Calculated properties

We ran PBEsol on HSE06 geometries on the (Hᵢ + Y_Hf) complex in m-hafnium dioxide (charge -1, spin 1/2, about C1 symmetry, nucleus: Hf with 7 O at 2.07 to 2.25 Å, 3.19 Å from the atom with the most spin) (remark: hardly checked against measurements for such a metal; this charge is never the stable one; the orbital term is left out, and may be large; the isotropic part lacks core polarization) and found that its ¹⁷⁷Hf isotropic hyperfine parameter a_iso is -10.6 MHz and its ¹⁷⁷Hf dipolar HFC A_dip (A∥ = A_iso + 2A_dip) is 5.52 MHz. When a shorted capacitor of polar (Pca21) Hf0.5Zr0.5O2 (001) on Ti-ended TiN(111) and under Ir(111) (8 cation planes thick, ordered alloy, rock-salt TiN and fcc Ir strained to fit the film, abrupt single-domain model, polarization counted from cubic fluorite, polarized away from the top interface) is calculated with PBEsol with a finer k-mesh on r2SCAN+rVV10 geometries (remark: the same calculation in HSE06 missed its lab check; the top electrode is strained by up to 6.9%; the film became distorted at an interface), the n-type Schottky barrier with polarisation pointing away from the interface is 1.79 eV, the Φ_n (P pointing toward the interface) is 0.37 eV, the hole barrier Φ_h at the interface with negative bound polarization charge is 2.20 eV and the Schottky barrier for holes Φ_Bp (P toward the contact) is 3.62 eV. When HF₂⁻-mediated aqueous-phase cleavage of the Si-O bond at Si(OH)₂-O in the ring Si(OH)₂O(SiH₂O)₄, standing for SiO₂ (3 additional explicit H₂O, etchant at 1 mol L⁻¹, associative reaction path) is calculated with r2SCAN-D4/SMD//B3LYP-D4 (remark: this method missed its lab check; no saddle was found, so a constrained structure stands in for it), the ΔG(TS2, Si–O cleavage + H transfer) vs. separated reactants at 25 °C is 34.3 kJ mol⁻¹. We ran rev-vdW-DF2//r2SCAN+rVV10 on octafluorocyclobutane adsorbed on Si(111), with one CH3 on each top Si atom (adsorbed without dissociation, 0.87/nm²) (remark: not checked against measurements) and found that its adsorbate binding energy E_b (more negative = stronger binding) is -0.23 eV. We ran r2SCAN+rVV10 on a Bi monomer on Cu(110) and found that its minimum adatom–Cu distance at the TS of the lowest-barrier hop is 2.52 Å, its saddle-point height over the outermost atom of the clean surface, lowest-energy hopping path is 1.53 Å, its Bader charge at the saddle point for the most favorable hop is 0.08 e and its magnitude of the Hirshfeld atomic spin population N↑ − N↓ of the adatom at the easiest hop's saddle point is 0.00 μB. We ran HSE06 on r2SCAN geometries on an O atom (bonded to 1 Ga and 3 Zn; 3.58 Å from the defect) at an O vacancy (charge +2; the missing O was bonded to 1 Ga and 3 Zn; nearest metals Ga at 2.1 Å, Zn at 2.4 Å, Zn at 2.4 Å, Zn at 2.6 Å and Zn at 3.3 Å) in a-GaZnO (Ga:Zn = 1:2) (remark: such values missed their lab check; a learned potential made the glass; includes a lasting rearrangement of the glass) and found that its ¹⁷O QCC (C_Q) is 2.90 MHz. When an O atom (bonded to 4 Zn; 2.86 Å from the defect) at an O vacancy holding one H (charge -1; as H on metal; the missing O was bonded to 2 In and 2 Zn; nearest metals Zn at 1.8 Å, In at 2.3 Å, In at 2.4 Å, Zn at 2.7 Å and Zn at 3.6 Å) in a-InZnO (In:Zn = 1:5) is calculated with r²SCAN (remark: not checked against measurements; a learned potential made the glass; it may ionize in a larger cell; metals trap two of the electrons, and in HSE06 such forms are almost never as stable as charge +1; without the cell's charged background, about 0.2 eV higher per unit of positive charge; with the core hole its sign may differ), the initial-state O 1s core-level shift (CLS) from the mean O binding energy in the defect-free film is 0.36 eV and the O 1s binding energy shift in the initial-state approximation, relative to the same atom without the defect is 0.04 eV. When a Si atom (bonded to 1 F at 1.62 Å, 1 O at 1.62 Å and 2 Si at 2.32 to 2.35 Å; bonded to the added F; 1.1 Å into the Si from the interface) at a regular Si-Si bond with added F (charge 0; spin moment 1 μB; 0.9 Å into the Si from the interface) in a stack of Si(001)–Si₄O₅N₂ interface is calculated with HSE06 ΔSCF (remark: atoms' shifts narrowly missed their lab check; one small model of the interface; the mean of any spin-split line; a bond of the stack has broken; the frozen core made Si's shifts 12% too large in test molecules), the ΔE_B(Si 2p) referenced to the mean E_B inside the Si without the defect is 1.92 eV.